Simulation summary

We ran LDA+U on a sheet of H2FeO2 (P-3m1) (3 layers) (remark: doubtful: the run may have ended in a false, metastable or unconverged electronic or spin state) and found that its work function is 1.76 eV.
When a (010) film of Ga3Sn (about 8 Å thick (on the ordered crystal's own axes), with Zn for the outermost Sn) is calculated with GGA-PBEsol, the work function is 4.28 eV.
We ran GGA-PBEsol on the (010) ordered PdSi$_{0.5}$Ge$_{0.5}$ surface (Pmc2$_{1}$, orthorhombic) (12.3 Å film) and found that its work function is 4.39 eV.
When a (001) film of AgCuSn (about 13 Å thick) is calculated with r2SCAN+D3(BJ), the work function is 4.43 eV.
We ran r²SCAN on the (11$\bar{2}$0) ordered NiP$_{0.5}$As$_{0.5}$ surface (P$\bar{6}$m2, hexagonal) (8.7 Å film) and found that its work function is 5.14 eV.
When the (110) Al3 Co1 surface (P4/mmm, tetragonal) (9.7 Å film) is calculated with GGA-PBEsol, the work function is 4.49 eV.
We ran WC on the (110) Ga1 In1 Pt1 surface (F$\bar{4}$3m, cubic) (4.4 Å film) and found that its work function is 4.19 eV.
When the (110) skutterudite rhodium triantimonide surface (16.3 Å film) is calculated with optB88-vdW, the work function is 4.59 eV.
We ran GGA-PBEsol on the (11$\bar{2}$0) C1 Si1 V2 surface (R$\bar{3}$m, rhombohedral) (4.3 Å film) and found that its work function is 3.98 eV.
We ran WC on the (100) Hf1 O4 V1 surface (P$\bar{4}$2$_{1}$m, tetragonal) (4.7 Å film) and found that its work function is 4.65 eV.
We ran GGA-PBEsol on the (110) B2 ScAg surface (Pm$\bar{3}$m, cubic) (4.8 Å film) and found that its work function is 3.65 eV.
When the (100) Al4 Cu1 Zn1 surface (I422, tetragonal) (6.2 Å film) is calculated with GGA-PBEsol, the work function is 4.40 eV.
When the (010) Mo1 Nb1 W1 surface (Fmm2, orthorhombic) (9.0 Å film) is calculated with r²SCAN, the work function is 4.58 eV.
When a (110)-cut slab of Co1 Hf1 (about 9 Å thick) is calculated with GGA-PBE, the work function is 3.92 eV.
We ran GGA-PBE on the (110) surface of TiNbRu2 (P4/mmm) (8.7 Å film) and found that its work function is 4.44 eV.
When the (110) surface of Fe3Co2Ni (P4/mmm) (8.1 Å film) is calculated with GGA-PBEsol, the work function is 4.68 eV.
When a free-standing 2D crystal of I1 Mo1 P1 (P6$_{3}$mc, hexagonal) (3 layers) is calculated with LDA (remark: doubtful), the work function is 5.39 eV.
When a sheet of Mo2Te3Se is calculated with GGA-PBE (remark: doubtful), the work function is 4.39 eV.
We ran GGA-PBE on the (100) N1 Ru1 W1 surface (P4/nmm, tetragonal) (7.1 Å film) and found that its work function is 4.59 eV.
We ran RPBE+SOC on a (10$\bar{1}$1)-cut slab of zirconium (about 10 Å thick, with Hf for the outermost Zr) and found that its work function is 3.77 eV.
We ran GGA-PBEsol on the (10$\bar{1}$0) 1T-palladium ditelluride surface (7.0 Å film) and found that its work function is 4.80 eV.
We ran GGA-PBEsol on the (110) Al2 Li1 Rh1 surface (Fm$\bar{3}$m, cubic) (12.7 Å film) and found that its work function is 4.32 eV.
We ran GGA-PBEsol on the (001) Ge1 Ru1 Ti1 surface (P4/nmm, tetragonal) (18.2 Å film) and found that its work function is 3.93 eV.
When the (010) surface of Ta3CN2 (Amm2) (9.2 Å film) is calculated with GGA-PBEsol, the work function is 4.50 eV.